Crystal, Method, Distance to the nearest Mo atom (at the easiest hop's saddle) [Å], Height above the clean surface's outermost atom (at the easiest hop's saddle) [Å], Bader charge (at the easiest hop's saddle) [e], Magnitude of its Hirshfeld spin moment (at the easiest hop's saddle) [μB]
isolated F adatom on Mo(110), r2SCAN+rVV10, 2.11, 1.65, -0.74, 0.00